Q: What does r²SCAN give for tetragonal TiPt9Al2 intermetallic (#123)?
A: The bare plasma frequency ωpl is 3.74 eV, the RMS Fermi velocity is 3.84 ×10⁵ m/s, the product of electrical resistivity ρ and carrier mean free path λ is 14.8 ×10⁻¹⁶ Ω m², the lowest Drude plasma frequency is 3.72 eV, the ωp,max is 3.79 eV and the resistivity scaling figure of merit ρλ for the best axis is 14.7 ×10⁻¹⁶ Ω m².

Q: What does r²SCAN give for orthorhombic Sr3NiGa10 intermetallic (#47)?
A: The bare plasma frequency ωpl is 3.90 eV, the RMS Fermi velocity is 5.65 ×10⁵ m/s, the product of electrical resistivity ρ and carrier mean free path λ is 19.6 ×10⁻¹⁶ Ω m², the lowest Drude plasma frequency is 2.47 eV, the ωp,max is 4.45 eV and the resistivity scaling figure of merit ρλ for the best axis is 14.8 ×10⁻¹⁶ Ω m².

Task: estimate the r²SCAN result for monoclinic Ni2Ru intermetallic (#12).
Answer: bare plasma frequency ωpl 4.22 eV, RMS Fermi velocity 2.69 ×10⁵ m/s, product of electrical resistivity ρ and carrier mean free path λ 8.34 ×10⁻¹⁶ Ω m², lowest Drude plasma frequency 3.72 eV, ωp,max 4.63 eV and resistivity scaling figure of merit ρλ for the best axis 7.24 ×10⁻¹⁶ Ω m²

Q: What does r²SCAN give for orthorhombic YAg2Zn10 intermetallic (#69)?
A: The bare plasma frequency ωpl is 5.70 eV, the RMS Fermi velocity is 7.53 ×10⁵ m/s, the product of electrical resistivity ρ and carrier mean free path λ is 12.3 ×10⁻¹⁶ Ω m², the lowest Drude plasma frequency is 5.36 eV, the ωp,max is 6.19 eV and the resistivity scaling figure of merit ρλ for the best axis is 11.8 ×10⁻¹⁶ Ω m².